[r2SCAN ΔSCF on HSE06 geometries] a-HfO2/a-SiO2 stack, Hf atom (bonded to 1 H at 1.83 Å and 6 O at 2.05 to 2.38 Å; bonded to the added H; 0.1 Å into the amorphous SiO2 from the interface) at interstitial H (charge -1; 1.8 Å into the amorphous SiO2 from the interface) in a stack (remark: atoms' shifts narrowly missed their lab check; one small model of the interface; the frozen core made Hf's shifts 21% too large in test molecules): Hf 4f BE shift vs. the same atom without the defect = -0.89 eV
[PBEsol ΔSCF on r2SCAN geometries] baddeleyite (ZrO2), Hf incorporated on the Zr sublattice next to Hf incorporated on the Zr sublattice, charge 0, atom: Hf with 7 O at 2.04 to 2.25 Å, part of the defect (remark: such values missed their lab check, which had only other elements; the frozen core may make Hf's shifts 10 to 20% too large): Hf 4f binding energy minus that of hafnium substituting for zirconium in charge state 0 = 0.00 eV
[r2SCAN ΔSCF on HSE06+D3(BJ) geometries] 1L WS2 covered by amorphous HfO2, Hf atom (bonded to 6 O at 2.05 to 2.23 Å; 2.4 Å from the defect's centre; 5.6 Å into the amorphous HfO2 from the interface) at an O vacancy (charge +2; 6.2 Å into the amorphous HfO2 from the interface) in a stack (remark: atoms' shifts narrowly missed their lab check; one small model of the interface; includes a wider rearrangement of the stack; the frozen core made Hf's shifts 21% too large in test molecules): Hf 4f XPS peak shift toward higher binding energy from the average position inside the amorphous HfO2 before the defect is introduced = 0.93 eV
[HSE06 ΔSCF] a-HfO2/a-InGaZnO4 stack, Hf atom (bonded to 6 O at 2.01 to 2.16 Å; 4.0 Å from the defect's centre; 4.3 Å into the amorphous HfO2 from the interface) at interstitial O (charge -2; 5.8 Å into the amorphous HfO2 from the interface) in a stack (remark: atoms' shifts narrowly missed their lab check; one small model of the interface; includes a wider rearrangement of the stack; atoms move off their sites; the frozen core made Hf's shifts 21% too large in test molecules): Hf 4f XPS peak shift toward higher binding energy from the average position inside the amorphous HfO2 before the defect is introduced = -0.35 eV
[PBEsol ΔSCF on r2SCAN geometries] monoclinic HfO2 (P2_1/c), In incorporated on the Hf sublattice next to S incorporated on the O sublattice, charge -1, on the O site with 3 Hf at 2.04 to 2.14 Å, atom: Hf with 6 O at 2.04 to 2.27 Å and 1 S at 2.53 Å, 2.5 Å from the defect (remark: such values missed their lab check, which had only other elements; the frozen core may make Hf's shifts 10 to 20% too large): change in hafnium 4f binding energy from its perfect-crystal value = -0.32 eV
[HSE06 ΔSCF on HSE06+D3(BJ) geometries] amorphous HfO2 on monolayer MoS2, Hf atom (bonded to 5 O at 1.90 to 2.12 Å; 2.2 Å from the defect's centre; 5.2 Å into the amorphous HfO2 from the interface) at an O vacancy (charge +2; 3.1 Å into the amorphous HfO2 from the interface) in a stack (remark: atoms' shifts narrowly missed their lab check; one small model of the interface; the frozen core made Hf's shifts 21% too large in test molecules): Hf 4f BE shift vs. the same atom without the defect = 0.85 eV
[r2SCAN ΔSCF] A-type La2O3, Hf incorporated on the La sublattice next to a La vacancy, charge 0, on the O site with 4 La at 2.37 to 2.45 Å, atom: Hf with 6 O at 2.04 to 2.23 Å, part of the defect (remark: such values missed their lab check, which had only other elements; the frozen core may make Hf's shifts 10 to 20% too large): Hf 4f binding energy minus that of hafnium substituting for lanthanum in charge state +1 = -0.15 eV, Hf 4f initial-state CLS vs. Hf_La (q = +1) = -0.15 eV, final-state contribution to the Hf 4f core-level shift relative to Hf on the La site in charge state +1 = 0.00 eV
[r2SCAN ΔSCF on HSE06 geometries] Si(001)–HfO2 interface, Hf atom (bonded to 5 O at 1.99 to 2.24 Å; 2.1 Å from the defect's centre; 3.0 Å into the amorphous HfO2 from the interface) at an O vacancy (charge 0; 3.2 Å into the amorphous HfO2 from the interface) in a stack (remark: atoms' shifts narrowly missed their lab check; one small model of the interface; the frozen core made Hf's shifts 21% too large in test molecules): Hf 4f BE shift vs. the same atom without the defect = -0.66 eV
[PBEsol ΔSCF on r2SCAN geometries] rhombohedral AlLaO3, Hf incorporated on the Al sublattice next to N incorporated on the O sublattice, charge +2, atom: Hf with 5 O at 2.01 to 2.03 Å and 1 N at 2.13 Å, part of the defect (remark: such values missed their lab check, which had only other elements; the frozen core may make Hf's shifts 10 to 20% too large): Hf 4f binding energy minus that of hafnium substituting for aluminum in charge state +1 = 0.20 eV
[HSE06 ΔSCF on HSE06+D3(BJ) geometries] 1L WSe2 covered by amorphous HfO2, Hf atom (bonded to 6 O at 1.94 to 2.55 Å; 1.9 Å from the defect's centre; 2.4 Å into the amorphous HfO2 from the interface) at an O vacancy (charge 0; 4.2 Å into the amorphous HfO2 from the interface) in a stack (remark: atoms' shifts narrowly missed their lab check; one small model of the interface; the frozen core made Hf's shifts 21% too large in test molecules): Hf 4f XPS peak shift toward higher binding energy from the average position inside the amorphous HfO2 before the defect is introduced = -0.86 eV